Formula & System & Theory & Remark & Result \\
\hline
clean (110) facet of W & bis(ethylcyclopentadienyl)ruthenium adsorbed on a full inhibitor layer of butanal (bound by butanal → C4H7O* + ½ H2; 4.0 per nm²), 1.48 nm² surface unit cell, gas-phase pressure of 10 Pa & transition-state theory on r2SCAN+rVV10 & not checked against measurements; with estimated vibrations & lg θ$_{eq}$ for molecular adsorption at 250 °C, with no reactions considered -8.7 \\
clean (0001) facet of Ru & bis(cyclopentadienyl)ruthenium adsorbed on a full inhibitor layer of acetylacetone (enol) (bound by Hacac → C5H7O2* + ½ H2; 2.5 per nm²), 1.57 nm² surface unit cell, gas-phase pressure of 10 Pa & transition-state theory on r2SCAN+rVV10 & not checked against measurements; with estimated vibrations & lg θ$_{eq}$ for molecular adsorption at 250 °C, with no reactions considered -5.3 \\
non-crystalline SiO$_{2}$ with 4.1 surface OH groups per square nanometer & MoO2Cl2 adsorbed on a full inhibitor layer of HCOOH (bound by HCOOH + OH* → CHO2* + H2O; 4.1 per nm²), less one molecule per cell,, 1.45 nm² surface unit cell, gas-phase pressure of 10 Pa & transition-state theory on HSE06-D3(BJ)//r2SCAN+rVV10 & not checked against measurements; one patch of a glass that a learned potential made; the slab has a lower form; with estimated vibrations & lg θ$_{eq}$ for molecular adsorption at 400 °C, with no reactions considered -5.5 \\
amorphous Si$_{3}$N$_{4}$ surface with 4.3 NH$_{2}$ nm⁻² and 4.3 NH nm⁻² & p-toluidine adsorbed, 1.16 nm² surface unit cell, gas-phase pressure of 10 Pa & transition-state theory on optB88-vdW//r2SCAN+rVV10 & not checked against measurements; one patch of a glass that a learned potential made; the slab has a lower form & lg θ$_{eq}$ for molecular adsorption at 250 °C, with no reactions considered -5.2 \\